Computed values

Ru(0001) with a quarter monolayer of atomic oxygen adsorbed at hcp hollows in a (2×2) arrangement, surface Ru atom (bonded to 9 Ru, and to Br of the adsorbate; 1.2 Å below the adsorbate-free surface's top heavy atom; one of 2 alike) beside intact adsorbed HfBr4, adsorption density 0.99 nm⁻² by r²SCAN on r²SCAN+rVV10 geometries (remark: partly dissociated, with a bond stretched by over 18%; a bond of the surface opens) → Bader charge of Ru (ground state) 0.06 e, Bader charge of Ru (with the core hole, counting its charge) -0.22 e, range of the initial-state Ru 3d5/2 shifts over the like atoms (highest less lowest) 0.09 eV
bare, unpassivated (110) RuAl, surface Ru atom (bonded to 6 Al and 4 Ru, and to 2 Cl of the adsorbate; 0.2 Å above the adsorbate-free surface's top heavy atom) beside reacted WCl6 (split into Cl4W (on Al and Ru) and 2 × Cl (on Al and Ru)), adsorption density 1.00 nm⁻² by r²SCAN on r²SCAN+rVV10 geometries (remark: other products may be lower) → Bader charge of Ru (ground state) -1.19 e, Bader charge of Ru (with the core hole, counting its charge) -1.10 e